Calculated properties

Formula & Symmetry & System & Theory & Remark & Result \\
\hline
α-LiMgP & - & - & PBEsol & - & electron band mass 0.31 m_0 \\
cubic Ba2SrIrO6 & Fm-3m & ε_[001] = -2%, uniaxial & PBEsol & not the ground state; doubtful & net spin moment 0.00 μ_B/atom \\
orthorhombic RuFe5Pt2 & Cmmm & - & PBEsol & - & calculated bandgap energy 0.00 eV \\
monoclinic Ta7WC6Si2 & Cm & ε_[001] = +0.8%, uniaxial & PBEsol & - & electronic density of states near the Fermi level (within about 0.4 eV) 0.385 states/eV per atom \\